Simulation summary

ordered ZnSe<sub>0.25</sub>Te<sub>0.75</sub> (#121)
functional: Stillinger-Weber (force field)
remark: without LO-TO splitting
highest Γ-point phonon frequency: 305 1/cm

RbZn<sub>2</sub>BO<sub>3</sub>H<sub>2</sub> (#155), in the RbZn<sub>2</sub>BO<sub>3</sub>F<sub>2</sub> lattice
functional: r²SCAN
remark: doubtful
directionally averaged hole effective mass (harmonic mean): 3.862 m_0

Na<sub>4</sub>BaCS (#187), in the Na<sub>4</sub>SrCS lattice
functional: GGA-PBEsol
calculated energy gap: 0.0 eV

Hf<sub>2</sub>Cu (#227)
functional: r²SCAN
D(E) averaged from about 0.2 eV below to about 0.2 eV above E<sub>F</sub>: 0.821 states/eV per atom

Ga<sub>2</sub>Al<sub>2</sub>PAs<sub>3</sub> (#115)
functional: GW (G0W0 from PBE)
calculated energy gap: 1.7 eV

ScHfNi<sub>4</sub> (#216)
functional: GGA-PBE
D(E) averaged from about 0.2 eV below to about 0.2 eV above E<sub>F</sub>: 0.678 states/eV per atom

LiNi<sub>2</sub>BiO<sub>4</sub> (#12)
functional: PBE+U
total magnetic moment per atom: 0.2 Bohr magnetons per atom

Cs<sub>2</sub>HgF<sub>4</sub> (#139), biaxial ε<sub>∥</sub> = -3%, (001) plane
functional: B3LYP
calculated lowest direct band-gap energy E<sub>dir</sub>: 5.541 eV

FeTe, nanosheet
functional: r²SCAN
remark: doubtful
E<sub>vac</sub> − E<sub>F</sub>: 4.8 eV

ordered W<sub>0.25</sub>Mo<sub>0.75</sub>Te<sub>2</sub> (#187), +1% [1-100] uniaxial strain
functional: rVV10
a: 3.623 angstrom
unit-cell edge length c: 28.40 angstrom
mass density: 7.723 g/cm^3
⟨d<sub>NN</sub>⟩: 2.766 angstrom
shortest Te nearest-neighbour distance: 2.765 angstrom
longest Te bond length in the first coordination shell: 2.776 angstrom

ScAgC<sub>2</sub> (#129)
functional: r²SCAN
D(E) averaged from about 0.2 eV below to about 0.2 eV above E<sub>F</sub>: 0.208 states/eV per atom

AuAg<sub>2</sub>Sb (#156)
functional: r²SCAN
E<sub>form</sub>: 0.2 eV atom⁻¹

IrNi<sub>2</sub>Au (#47), pressurized to 3 GPa
functional: GGA-PBE
calculated energy gap: 0.0 eV

NaBiTeSe (#156), P3m1 ordering, 17% unlike pairs
functional: r²SCAN
remark: doubtful: it includes the strain energy of another functional's geometry
E<sub>form</sub>: -0.6 eV atom⁻¹

RuIrSi<sub>4</sub> (#123)
functional: AM05
V/N: 15 Å³ per atom

ordered AlSe<sub>0.5</sub>S<sub>0.5</sub> (#160)
functional: GGA-PBE
calculated lowest direct band-gap energy E<sub>dir</sub>: 2.381 eV

Nb<sub>4</sub>AlC<sub>3</sub> MAX phase
functional: GGA-PBE
V/N: 13 Å³ per atom

FeNi3GaAl3 (P4mm)
functional: PET-OMat-S (machine-learned potential)
remark: without LO-TO splitting
highest Γ-point phonon frequency: 358 1/cm

MgZnO2 (P4/mmm), +1% biaxial strain in the (001) plane
functional: rigid-ion Morse (force field)
strain energy: 1.852 meV atom⁻¹
mean in-plane stress (negative in compression): 3.105 GPa

AlBiO<sub>3</sub> (#148), ε<sub>biax</sub> = +2.4% in the (0001) plane, all other strains zero
functional: r2SCAN+D4
frequency of the lowest Γ-point optical mode (negative values denote imaginary frequencies): 107.8 1/cm

CdSeMoO6, sheet, +1% biaxial strain in its plane
functional: r²SCAN
⟨d<sub>NN</sub>⟩: 1.807 angstrom
thickness between the outermost atoms: 7.778 angstrom
shortest Mo nearest-neighbour distance: 1.700 angstrom
longest Mo bond length in the first coordination shell: 1.900 angstrom

Mg<sub>2</sub>GeSiO<sub>6</sub> (#146)
functional: HSE06@PBE
calculated lowest direct band-gap energy E<sub>dir</sub>: 6.645 eV

In<sub>2</sub>Al<sub>2</sub>S<sub>5</sub>O (#5), +1% [100] uniaxial strain
functional: GGA-PBEsol
a: 10.84 angstrom
cell parameter along the b axis: 6.092 angstrom
unit-cell edge length c: 6.423 angstrom
mass density: 4.288 g/cm^3
⟨d<sub>NN</sub>⟩: 2.252 angstrom
shortest Al nearest-neighbour distance: 2.042 angstrom

HfMoSe₄ (hafnium molybdenum selenide) (Cmmm)
functional: WC
calculated energy gap: 0.0 eV